compound	symmetry	theory	remark	result
Ca2AgCu2	#15	MACE-MPA-0 (machine-learned potential)	-	modulus of rigidity (Hill average) 16.70 GPa; Hill-averaged Young's modulus 44.11 GPa; Poisson's ratio νH in the Hill approximation 0.321; polycrystalline longitudinal sound velocity 3.641 km s⁻¹; shear sound speed (polycrystalline) 1.870 km s⁻¹; Debye temperature from elastic constants 222.8 K
Ti4CrN5	#139	MACE-MPA-0 (machine-learned potential)	not the ground state	modulus of rigidity (Hill average) 138.9 GPa; Hill-averaged Young's modulus 349.8 GPa; elastic tensor component C11 438.4 GPa; elastic tensor component C12 196.1 GPa; elastic tensor component C13 109.8 GPa; elastic tensor component C33 469.1 GPa
Ta3Fe7CoSn	#160	PET-OMat-S (machine-learned potential)	-	modulus of rigidity (Hill average) 69.72 GPa; Hill-averaged Young's modulus 178.5 GPa; elastic tensor component C11 232.3 GPa; elastic tensor component C12 80.39 GPa; elastic tensor component C13 85.93 GPa; elastic tensor component C33 250.0 GPa
Ca2LaAu2	#127	PET-OMat-S (machine-learned potential)	-	modulus of rigidity (Hill average) 15.00 GPa; Hill-averaged Young's modulus 40.34 GPa; elastic tensor component C11 60.15 GPa; elastic tensor component C12 47.72 GPa; elastic tensor component C13 32.16 GPa; elastic tensor component C33 52.25 GPa
AgAlTe2	P21/c	PET-OMat-S (machine-learned potential)	-	modulus of rigidity (Hill average) 14.30 GPa; Hill-averaged Young's modulus 37.46 GPa; highest Γ-point phonon frequency of the simulation cell 332.9 1/cm; Poisson's ratio νH in the Hill approximation 0.310; polycrystalline longitudinal sound velocity 3.148 km s⁻¹; shear sound speed (polycrystalline) 1.653 km s⁻¹
Y4Au5In	P4/mmm	PET-MAD-S 1.6 (machine-learned potential)	-	modulus of rigidity (Hill average) 26.53 GPa; Hill-averaged Young's modulus 71.11 GPa; elastic tensor component C11 109.4 GPa; elastic tensor component C12 55.49 GPa; elastic tensor component C13 56.75 GPa; elastic tensor component C33 109.9 GPa
Ta4Mo3WN4	#107	PET-OMat-S (machine-learned potential)	-	modulus of rigidity (Hill average) 157.9 GPa; Hill-averaged Young's modulus 404.2 GPa; highest Γ-point phonon frequency of the simulation cell 603.7 1/cm; mixing energy relative to TaMoN and TaWN in the P4/nmm structure -1.029 meV/atom; Poisson's ratio νH in the Hill approximation 0.280; polycrystalline longitudinal sound velocity 6.123 km s⁻¹
Sc6ZnCd4Si	#38	MACE-MPA-0 (machine-learned potential)	-	modulus of rigidity (Hill average) 28.04 GPa; Hill-averaged Young's modulus 73.35 GPa; highest Γ-point phonon frequency of the simulation cell 230.9 1/cm; mixing energy relative to Sc6Zn5Si and Sc6Cd5Si in the Cmmm structure 20.62 meV/atom; Poisson's ratio νH in the Hill approximation 0.308; polycrystalline longitudinal sound velocity 4.330 km s⁻¹
Sr2Zn3	#64	PET-MAD-S 1.6 (machine-learned potential)	-	modulus of rigidity (Hill average) 14.41 GPa; Hill-averaged Young's modulus 37.90 GPa; Poisson's ratio νH in the Hill approximation 0.315; polycrystalline longitudinal sound velocity 3.347 km s⁻¹; shear sound speed (polycrystalline) 1.740 km s⁻¹; Debye temperature from elastic constants 195.9 K
NbW4Mo	P3m1	PET-OMAD-S (machine-learned potential)	-	modulus of rigidity (Hill average) 101.2 GPa; Hill-averaged Young's modulus 269.4 GPa; elastic tensor component C11 398.3 GPa; elastic tensor component C12 197.2 GPa; elastic tensor component C13 200.7 GPa; elastic tensor component C33 394.0 GPa
V12Co3Pd	#202	MACE-MPA-0 (machine-learned potential)	-	modulus of rigidity (Hill average) 68.02 GPa; Hill-averaged Young's modulus 178.7 GPa; highest Γ-point phonon frequency of the simulation cell 177.4 1/cm; mixing energy relative to V3Co and V3Pd in the Pm-3n structure -0.961 meV/atom; Poisson's ratio νH in the Hill approximation 0.314; polycrystalline longitudinal sound velocity 5.856 km s⁻¹
ScRuNiZn	#216	SevenNet-0 (machine-learned potential)	-	modulus of rigidity (Hill average) 29.92 GPa; Hill-averaged Young's modulus 83.29 GPa; elastic tensor component C11 158.1 GPa; elastic tensor component C12 113.2 GPa; elastic tensor component C44 36.29 GPa; Poisson's ratio νH in the Hill approximation 0.392
Zn3Hg5Se4Te4	P1	PET-OMAD-S (machine-learned potential)	-	modulus of rigidity (Hill average) 16.29 GPa; Hill-averaged Young's modulus 43.58 GPa; highest Γ-point phonon frequency of the simulation cell 207.6 1/cm; mixing energy relative to Hg2SeTe and Zn2SeTe in the I-42m structure 10.32 meV/atom; Poisson's ratio νH in the Hill approximation 0.338; polycrystalline longitudinal sound velocity 3.022 km s⁻¹
Zr6Co4AgAu	I4/mmm	DFT-LDA	-	modulus of rigidity (Hill average) 36.56 GPa; Hill-averaged Young's modulus 101.9 GPa; highest Γ-point phonon frequency of the simulation cell 232.6 1/cm; mixing energy relative to Zr3Co2Au and Zr3Co2Ag in the P4/mmm structure -4.613 meV/atom; Poisson's ratio νH in the Hill approximation 0.394; polycrystalline longitudinal sound velocity 4.747 km s⁻¹
LaRuIrB2	#119	PET-OMat-S (machine-learned potential)	-	modulus of rigidity (Hill average) 72.11 GPa; Hill-averaged Young's modulus 181.7 GPa; elastic tensor component C11 296.1 GPa; elastic tensor component C12 104.3 GPa; elastic tensor component C13 45.45 GPa; elastic tensor component C33 193.3 GPa
monoclinic V6C5	#12	PET-MAD-S 1.6 (machine-learned potential)	-	modulus of rigidity (Hill average) 143.9 GPa; Hill-averaged Young's modulus 352.4 GPa; Poisson's ratio νH in the Hill approximation 0.224; polycrystalline longitudinal sound velocity 8.468 km s⁻¹; shear sound speed (polycrystalline) 5.048 km s⁻¹; Debye temperature from elastic constants 778.0 K